First-principles data

rev-vdW-DF2//r2SCAN+rVV10 predicts that the reaction O-H* + Co(EtCp)2 → O-Co(EtCp)* + EtCpH (first ligand exchange) on SiO2(101) surface (α-cristobalite) bearing 4.9 OH/nm² as single silanols (1.63 nm² cell) (remark: r2SCAN+rVV10 missed its lab check on barriers; a spin crossing wasn't calculated) has an Ea (relative to the adsorbed state) of 1.33 eV, an energy of the transition state above the separated reactants of 0.53 eV and a reverse activation energy from the adsorbed products of 0.59 eV.